Simulation summary

compound; symmetry; case; method; result
Sn₃InMg; No. 40; -; DFT-r2SCAN; "real relative permittivity (n² − k²) at 633 nm -5.2; dielectric loss factor ε″ at 633 nm wavelength 37"
Sn₃Mg₂Y; No. 65; 119Sn Mössbauer spectroscopy; DFT-r2SCAN; average isomer shift relative to CaSnO₃ or SnO₂ 2.28 mm/s